[PBE0-D3(BJ)] gaseous ReO3(OiPr): shortest center-to-ligand Re-O distance = 1.691 angstrom, longest rhenium-oxygen distance from centre to ligand = 1.832 angstrom, intrinsic atomic orbital (IAO) charge of the central Re atom = 2.09 e, atoms-in-molecules (AIM) charge of the central Re atom = 2.94 e
[ωB97X-D3(BJ)] gaseous ReO3Br⁻, doublet, anion of: bromotrioxorhenium: minimum center–ligand bond length r(Re–O) = 1.716 angstrom, max. central atom-ligand distance d(Re-O) = 1.760 angstrom, interatomic distance d(Re-Br) = 2.485 angstrom, θ_min(Br–Re–O) = 91 °, largest ∠Br–Re–O = 113 °, θ_min(O–Re–O) = 110 °